Simulation summary

We ran SevenNet-l3i5 (machine-learned potential) on cubic perovskite yttrium orthoaluminate and found that its shear modulus (Hill average) is 122.9 GPa, its Young's modulus (Hill average) is 305.8 GPa, its elastic constant C11 is 336.1 GPa, its elastic constant C12 is 131.0 GPa, its elastic constant C44 is 138.6 GPa and its Poisson's ratio (Hill average) is 0.244.
When Ba2Cu (space group Amm2) is calculated with MS-B86bl, the formation energy is 0.10 eV per atom.